At the r²SCAN level, an O atom (of a hydroxyl; neighbours Zn at 2.03 Å (which has 5 O), Zn at 2.05 Å (4 O), Zn at 2.18 Å (6 O); H at 0.971 Å; 0.97 Å from the defect) at interstitial H (charge -1; as a hydroxyl; nearest metals Zn at 2.4 Å, Zn at 2.5 Å, Zn at 2.5 Å, Zn at 2.6 Å and In at 3.0 Å) in amorphous In-Zn oxide (In:Zn = 2:1) (remark: not checked against measurements; a learned potential made the glass; it may ionize in a larger cell; metals trap two of the electrons, and in HSE06 such forms are almost never as stable as charge +1; without the cell's charged background, about 0.2 eV higher per unit of positive charge; with the core hole its sign may differ) shows an O 1s binding energy shift without final-state effects, relative to the O average in the defect-free film of 0.13 eV and an initial-state chemical shift of the O 1s XPS binding energy from the same atom's defect-free value of 0.28 eV.
At the HSE level, the (La_Hf + La_Hf) complex in hafnium(IV) silicate (space group I4_1/amd) (charge 0, spin 1, about C1 symmetry) (remark: the defect's images may have set the spin's place) shows a combined contribution of all hafnium atoms to the net spin magnetisation of -0.03 electrons, a combined contribution of all lanthanum atoms to the net spin magnetisation of 0.03 electrons, a combined contribution of all oxygen atoms to the net spin magnetisation of 2.04 electrons and a combined contribution of all silicon atoms to the net spin magnetisation of -0.04 electrons.